Calculated properties

crystal	functional	remark	result
crystalline PtTa on amorphous HfO2 with 4.5 O/nm² between them	r2SCAN	a learned potential made the glass; this method failed its lab check	effective work function 4.454 eV
a-HfO2 with a crystalline WN metal gate, with 2 O/nm² at the interface	r2SCAN	a learned potential made the glass; this method failed its lab check	effective work function 4.349 eV
a-ZrO2 with a largely disordered W3La metal gate	r2SCAN	a learned potential made the glass; this method failed its lab check	effective work function 3.616 eV
a-ZrO2 with a crystalline TiC metal gate, with 7 O/nm² at the interface	r2SCAN	a learned potential made the glass; this method failed its lab check	effective work function 3.839 eV
a-HfO2 with a NiSi metal gate	r2SCAN	a learned potential made the glass; this method failed a lab check: effective work function on HfO₂	effective work function 3.995 eV
a-SiO2 with a CaIr metal gate	r2SCAN	a learned potential made the glass	effective work function 3.039 eV; work function of the parted electrode 2.635 eV
a-HfSiO4 with a CrHf metal gate	r2SCAN	a learned potential made the glass; this method failed a lab check: effective work function on HfO₂	effective work function 3.930 eV
a-ZrO2 with a crystalline TaTiC2 metal gate	r2SCAN	a learned potential made the glass; this method failed its lab check	effective work function 3.966 eV
a-ZrO2 with a Sb3Cd metal gate	r2SCAN	a learned potential made the glass; this method failed a lab check: effective work function on HfO₂	effective work function 4.347 eV
a-ZrO2 with a Tl3Nb metal gate	r2SCAN	a learned potential made the glass; this method failed a lab check: effective work function on HfO₂	effective work function 3.967 eV
a-HfO2 with a Cd metal gate	r2SCAN	a learned potential made the glass; this method failed a lab check: effective work function on HfO₂	effective work function 3.866 eV
a-Al2O3 with a crystalline WN metal gate, with 7 O/nm² at the interface	r2SCAN	a learned potential made the glass; this method failed its lab check	effective work function 5.679 eV